r2SCAN run on ScZr4Tl [Cmmm] finished: electronic density of states near the Fermi level (within about 0.2 eV) = 0.956 states/eV per atom
LDA run on α-VIr finished: electronic density of states near the Fermi level (within about 0.2 eV) = 0.662 states/eV per atom, average vF = 2.915 10⁵ m/s
HISS run on ordered NbW0.5Mo0.5 [Cmm2, #35] finished: electronic density of states near the Fermi level (within about 0.2 eV) = 0.600 states/eV per atom, average vF = 6.233 10⁵ m/s
HSE06 run on Ta6O [C2/m, #12], under biaxial strain of +1.2% in the (001) plane finished: electronic density of states near the Fermi level (within about 0.2 eV) = 0.403 states/eV per atom, strain energy per atom = 4.732 meV per atom, ⟨σ∥⟩ (tension positive) = 3.890 GPa